First-principles data

1. Au2ZnGeSe4 (space group I-42m): PET-OMat-S (machine-learned potential) heat of formation -0.20 eV per atom
2. rhombohedral V₂GaC (space group R-3m): r2SCAN heat of formation -0.54 eV per atom
3. monoclinic Cd₂Ge₂PSbAs₂ (space group C2): r2SCAN heat of formation -0.11 eV per atom
4. trigonal MgYNi₂Bi₂ (space group P-3m1): r²SCAN+rVV10 (remark: doubtful: it includes the strain energy of another functional's geometry) heat of formation -0.35 eV per atom
5. cubic AlVO₄ (space group Fd-3m): HSE06 heat of formation -2.54 eV per atom
6. rhombohedral Ta₂Fe₃Mn (space group R-3m): HSE06 heat of formation 0.11 eV per atom
7. orthorhombic MgHg₂ZnTe₂S₂ (space group Fmm2): HSE06 heat of formation -0.60 eV per atom
8. Ag4Au4SeS3 (space group Cm): r2SCAN heat of formation -0.10 eV per atom
9. tetragonal TiWN₂ (space group I4₁/amd): r²SCAN+rVV10 (remark: doubtful: it includes the strain energy of another functional's geometry) heat of formation -1.00 eV per atom
10. rhombohedral GeAs₂S₄ (space group R-3m): optB86b-vdW (remark: doubtful: it includes the strain energy of another functional's geometry) heat of formation -0.27 eV per atom
11. rhombohedral Ba₂LaTaO₆ (space group R-3): rev-vdW-DF2 (remark: doubtful: it includes the strain energy of another functional's geometry) heat of formation -3.35 eV per atom
12. monoclinic IrPt₅ (space group C2/m): RPA@r²SCAN heat of formation 0.03 eV per atom